{"formula": "InGaZnO4 in the amorphous state", "case": "Zn atom (neighbours O at 1.88, 1.90 and 2.02 Å; H at 1.73 Å; nearest metal Zn at 2.71 Å; 1.73 Å from the defect) at interstitial H (charge 0; as H on metal; nearest metals Zn at 1.7 Å, Zn at 1.7 Å, Ga at 3.1 Å, Ga at 3.2 Å and Zn at 3.4 Å)", "xc": "r2SCAN meta-GGA", "remark": "a learned potential made the glass; the structure isn't a minimum in HSE06; the isotropic part lacks core polarization; this form is never the stable one in HSE06", "⁶⁷Zn isotropic hf coupling [MHz]": -34.3, "⁶⁷Zn hyperfine tensor eigenvalue closest to zero [MHz]": -24.1, "principal value of A(⁶⁷Zn) with the second-largest magnitude [MHz]": -30.3, "largest-magnitude ⁶⁷Zn A-tensor principal component [MHz]": -48.3}
{"formula": "amorphous ternary oxide containing gallium and zinc in a mole ratio of 1 to 1", "case": "Zn atom (neighbours O at 1.85 and 2.00 Å; nearest metal Ga at 2.71 Å; 2.17 Å from the defect) with the most spin in its sphere at an O vacancy (charge +1; the missing O was bonded to 2 Ga and 1 Zn; nearest metals Ga at 1.9 Å, Zn at 2.2 Å, Ga at 2.9 Å, Ga at 3.0 Å and Ga at 3.6 Å)", "xc": "LAK on r²SCAN geometries", "remark": "not checked against measurements; a learned potential made the glass; the isotropic part lacks core polarization; this form is never the stable one in HSE06", "⁶⁷Zn isotropic hf coupling [MHz]": 358, "⁶⁷Zn hyperfine tensor eigenvalue closest to zero [MHz]": 346, "principal value of A(⁶⁷Zn) with the second-largest magnitude [MHz]": 349, "largest-magnitude ⁶⁷Zn A-tensor principal component [MHz]": 380}
{"formula": "amorphous Ga-Zn oxide (Ga:Zn = 1:5)", "case": "Zn atom (neighbours O at 1.93, 1.96, 2.00 and 2.03 Å; nearest metal Zn at 2.91 Å; 5.93 Å from the defect) at an O vacancy holding one H (charge 0; as H on metal; the missing O was bonded to 1 Ga and 2 Zn; nearest metals Ga at 1.6 Å, Zn at 2.1 Å, Zn at 2.9 Å, Zn at 3.1 Å and Zn at 3.5 Å)", "xc": "HSE06 on r²SCAN geometries", "remark": "not checked against measurements; a learned potential made the glass; the isotropic part lacks core polarization; this form is never the stable one in HSE06", "⁶⁷Zn isotropic hf coupling [MHz]": 5.4, "⁶⁷Zn hyperfine tensor eigenvalue closest to zero [MHz]": 5.1, "principal value of A(⁶⁷Zn) with the second-largest magnitude [MHz]": 5.3, "largest-magnitude ⁶⁷Zn A-tensor principal component [MHz]": 5.8}
{"formula": "amorphous In-Ga-Zn oxide (In:Ga:Zn = 1:3:6)", "case": "Zn atom (neighbours O at 1.99, 2.04 and 2.06 Å; H at 1.71 Å; nearest metal Ga at 3.13 Å; 1.71 Å from the defect) at an O vacancy holding one H (charge 0; as H on metal; the missing O was bonded to 4 Zn; nearest metals Zn at 2.0 Å, Zn at 2.0 Å, Zn at 2.0 Å, Zn at 2.2 Å and Zn at 3.2 Å)", "xc": "LAK on r²SCAN geometries", "remark": "not checked against measurements; a learned potential made the glass; it may ionize in a larger cell; the isotropic part lacks core polarization; this form is never the stable one in HSE06", "⁶⁷Zn isotropic hf coupling [MHz]": -19.1, "⁶⁷Zn hyperfine tensor eigenvalue closest to zero [MHz]": -16.6, "principal value of A(⁶⁷Zn) with the second-largest magnitude [MHz]": -19.3, "largest-magnitude ⁶⁷Zn A-tensor principal component [MHz]": -21.5}